DFT results

[PBEsol] AlInSe2 in P-1: a-axis lattice constant = 6.144 Å, b lattice parameter = 6.294 Å, cell parameter along the c axis = 6.854 Å, density = 4.811 g cm⁻³, average nearest-neighbor distance = 2.564 Å, average distance from Al to its 4 nearest neighbors = 2.412 Å
[r2SCAN] Sc4NiIn3 in P4/mmm, Pb substituting for In (site 1 of 2), 1 in 12: a-axis lattice constant = 3.202 Å, cell parameter along the c axis = 16.20 Å, avg. dopant–NN distance (12 neighbors) = 3.188 Å, ΔV/V (per-atom volumes) = 0.466 %
[r2SCAN] chalcopyrite SnMgSb2, In_Sn, 1/10 substitution: a-axis lattice constant = 6.560 Å, cell parameter along the c axis = 12.91 Å, avg. dopant–NN distance (4 neighbors) = 2.826 Å, ΔV/V (per-atom volumes) = -0.141 %
[PBEsol] CoFe6 in R-3m: a-axis lattice constant = 3.956 Å, cell parameter along the c axis = 16.97 Å
[PBEsol] Ir2UGe2 in I4/mmm, Pt_Ir, 1/10 substitution (remark: not the ground state): a-axis lattice constant = 4.053 Å, cell parameter along the c axis = 10.40 Å, avg. dopant–NN distance (4 neighbors) = 2.491 Å, ΔV/V (per-atom volumes) = 0.179 %
[r2SCAN] RhNb in P4/mmm, Co_Nb, 1/16 substitution: a-axis lattice constant = 2.842 Å, cell parameter along the c axis = 3.825 Å, avg. dopant–NN distance (12 neighbors) = 2.692 Å, ΔV/V (per-atom volumes) = -1.179 %
[r2SCAN] Cd3STe2 in P1: a-axis lattice constant = 4.475 Å, b lattice parameter = 7.758 Å, cell parameter along the c axis = 11.84 Å
[r2SCAN] Pd9Ti2Y in P4/mmm: a-axis lattice constant = 3.961 Å, cell parameter along the c axis = 11.87 Å
[rev-vdW-DF2] NiTeBr in P-1: a-axis lattice constant = 3.642 Å, b lattice parameter = 6.595 Å, cell parameter along the c axis = 6.628 Å, density = 6.537 g cm⁻³, average nearest-neighbor distance = 2.538 Å, average distance from Ni to its 6 nearest neighbors = 2.552 Å
[HSE06] GaAgCs2Cl6 in Fm-3m: a-axis lattice constant = 10.37 Å, density = 3.911 g cm⁻³, average nearest-neighbor distance = 2.689 Å, minimum atomic pair distance r_min = 2.393 Å
[HSE06] Sc2Mg3SiO8 in Cm: a-axis lattice constant = 16.58 Å, b lattice parameter = 3.236 Å, cell parameter along the c axis = 5.709 Å
[r2SCAN] Al4MgO7 in C2/c, Zn_Al (site 2 of 2), 1/16 substitution: a-axis lattice constant = 12.36 Å, b lattice parameter = 8.697 Å, cell parameter along the c axis = 5.290 Å, avg. dopant–NN distance (4 neighbors) = 1.907 Å, ΔV/V (per-atom volumes) = 0.954 %